DFT results

1. the third transition state in the aqueous cleavage of the Si-O bond of Si(OH)F2-OSiH3 (a cluster model of SiO2) by HF, 1 further explicit water, etchant at 1 mol/L, associative path; at this point: 2 H transfers: ωB97M-V/SMD//B3LYP-D4 Si-O WBO (bond to leaving group) 0.58, central Si atomic charge (IAO) 2.02 e, IAO charge on the leaving O -1.03 e
2. second intermediate in the aqueous cleavage of the Si-O bond of Si(C6H5)(OH)2-OSiH3 (a cluster model of a low-k film or a silane's monolayer) by HF, 3 further explicit waters, etchant at 1 mol/L, associative path; at this point: adduct: ωB97M-V/SMD//B3LYP-D4 Si-O WBO (bond to leaving group) 0.35, central Si atomic charge (IAO) 1.83 e, IAO charge on the leaving O -0.86 e, new-bond Si–F Wiberg index 0.51
3. second intermediate in the aqueous cleavage of the Si-O bond of Si(OSiH3)3-OH (a cluster model of SiO2) by water (helped by F⁻), 3 further explicit waters, etchant at 1 mol/L, associative path; at this point: adduct: ωB97M-V/SMD//B3LYP-D4 Si-O WBO (bond to leaving group) 0.33, central Si atomic charge (IAO) 1.86 e, IAO charge on the leaving O -0.72 e
4. first transition state for cleavage of the Si–O bond in the SiO<sub>2</sub> cluster model Si(OSiH<sub>3</sub>)(OH)<sub>2</sub>-OSiH<sub>3</sub> by HF<sub>2</sub>⁻ in aqueous solution, no further explicit waters, etchant at 1 mol/L, associative path; at this point: Si-F forms: ωB97M-V/SMD//B3LYP-D4 Si-O WBO (bond to leaving group) 0.62, central Si atomic charge (IAO) 1.91 e, IAO charge on the leaving O -1.03 e, Wiberg bond index of the forming Si–F bond 0.23